DFT results

| Crystal | Case | Method | Remark | XPS chemical shift of Hf 4f7/2 from the substrate component [eV] |
|---|---|---|---|---|
| bare m-HfO2(001) surface | surface Hf atom (bonded to 6 O, and to Cl of the adsorbate; 1.1 Å below the adsorbate-free surface's top heavy atom; one of 2 alike) beside intact adsorbed AlCl3, 0.95 nm⁻² coverage | HSE06 ΔSCF on r2SCAN+rVV10 geometries | its lab check passed, but had no case like this; the surface is metastable, as it has a lower form; at best metastable, as a reacted form is lower; less sure for a transition metal in a compound | 0.24 |